DFT results

| formula | space group | method | remark | result |
|---|---|---|---|---|
| Li2PtS2 | Immm | HSE06 | - | computed least direct gap 2.31 eV; computed band gap with spin-orbit coupling 1.71 eV; computed least direct gap with spin-orbit coupling 2.34 eV |
| lead uranate | C2/c | HSE06 | - | computed least direct gap 3.68 eV; computed band gap with spin-orbit coupling 3.31 eV; computed least direct gap with spin-orbit coupling 3.33 eV |
| NaTl2AgI4 | P2/m | r²SCAN+rVV10 | - | computed least direct gap 2.50 eV; computed band gap with spin-orbit coupling 2.15 eV |
| LiCoUS3 | P21/m | HSE06 | - | computed least direct gap 1.12 eV |
| K2SrGeCl6 | R3 | HSE06 | - | computed least direct gap 4.94 eV; computed band gap with spin-orbit coupling 4.88 eV |
| C8H4F4N2O4 | C2/c | HSE06 | - | computed least direct gap 3.97 eV; computed band gap with spin-orbit coupling 3.94 eV |
| LaNiO2(O2) | P-1 | HSE06 | - | computed least direct gap 2.68 eV |
| Ac3NpO7 | Cmcm | HSE06 | - | computed least direct gap 3.11 eV |
| Na3Pm2AcSe6 | C2/m | HSE06 | 4f levels left out | computed least direct gap 3.05 eV; computed band gap with spin-orbit coupling 2.60 eV; computed least direct gap with spin-orbit coupling 3.00 eV |
| Sr3Sb4S9 | Pna21 | HSE06 | - | computed least direct gap 1.69 eV; computed band gap with spin-orbit coupling 1.63 eV; computed least direct gap with spin-orbit coupling 1.63 eV |
| MgV2Te2O10 | P-1 | HSE06 | - | computed least direct gap 3.33 eV; computed band gap with spin-orbit coupling 3.16 eV; computed least direct gap with spin-orbit coupling 3.32 eV |
| ZnGeO3 | Pnma | GW (G0W0@r²SCAN) | - | computed least direct gap 4.45 eV; quasiparticle weight at valence top 0.78; quasiparticle weight at conduction bottom 0.84; computed band gap with spin-orbit coupling 4.45 eV; computed least direct gap with spin-orbit coupling 4.45 eV |